compound  symmetry  functional  formation energy [eV/atom]
Li$_2$CaF$_4$  I4/mmm, tetragonal  r2SCAN  -3.60